Calculations on the reaction OH* + Hhfac → hfac* + H2O (Hhfac = hexafluoroacetylacetone (enol)) on a-HfO₂ (6.7 OH/nm²) (1.19 nm² surface unit cell, gas-phase pressure of 10 Pa) with transition-state theory on optB88-vdW//r2SCAN+rVV10 (remark: r2SCAN+rVV10 missed its lab check on sticking probabilities; one patch of a glass that a learned potential made; other bonds change too) yield a log10 of the net rate per site in s⁻¹, ignoring competing reactions (250 °C) of 4.2, a log10 of the net rate per site in s⁻¹, ignoring competing reactions (350 °C) of 4.1 and a log10 of the net rate per site in s⁻¹, ignoring competing reactions (450 °C) of 4.0.